Computed values

We ran HSE on a Si vacancy with added 3 H near the interface of amorphous SiO2 on amorphous InGaZnO4 (1.8 Å into the a-SiO2 from interface 1) (remark: one site in one model; this method missed its lab check) and found that its Fermi-contact term A_iso for O-17, atom of highest spin density, q = +3 is -40.7 MHz.